Simulation summary

crystal	symmetry	case	functional	remark	result
α-quartz SiO2	P3221	complex formed by a Si vacancy and substitutional S on the O site, charge +1, spin 1/2, about C1 symmetry, nucleus: Si with 4 O at 1.59 to 1.64 Å, 2.99 Å from the atom with the most spin	HSE06	this charge is never the stable one	N↑ − N↓ in the atom's Voronoi cell 0.006 electrons; spin-up minus spin-down s occupation in the atom's PAW sphere -0.002 electrons; integrated p spin density inside the atomic PAW sphere 0.001 electrons; d-orbital spin population in the atom's PAW sphere 0.004 electrons
diamond cubic Si	Fd-3m	complex formed by the Ni interstitial and Ga on a lattice site, charge 0, spin 1/2, about Cs symmetry, nucleus: Si with 1 Ni at 2.31 Å and 4 Si at 2.35 to 2.46 Å, 2.31 Å from the atom with the most spin	PBEsol on HSE06 geometries	the isotropic part lacks core polarization	²⁹Si isotropic hf coupling (Axx + Ayy + Azz)/3 -6.15 MHz; anisotropic ²⁹Si hyperfine constant b (A∥ = a + 2b) -7.34 MHz